Se3S in C2, 0% unlike-species pairs, C2 ordering by RPA@r²SCAN -> total energy with respect to the P1-ordered phase -5.230 meV per atom